First-principles data

Within DFT-r2SCAN, beta-MoGe2 (+1% biaxial strain parallel to (001)) is found to have a calculated band gap of 0.00 eV. Measurements on unstrained MoGe2 (phase not stated) find a band gap of 0 eV (metallic, no gap).
K4Na4SiGe3As8 (C2) (-2.4% biaxial strain parallel to (001)) was studied in PET-OMat-S (machine-learned potential), where its V/N equals 28.3 Å^3/atom.
Within MACE-MPA-0 (machine-learned potential), Ta2VC3 (Immm) is found to have a V/N of 10.6 Å^3/atom.
Cu2ZnSiO4 (P-3m1) was studied in DFT-PBE, where its near-Fermi-level density of states (DOS, window half-width ≈ 0.2 eV) equals 0.328 states/eV per atom, its spin polarization near E_F equals -26.01 % and its largest local magnetic moment (spin contribution) equals 0.109 Bohr magnetons.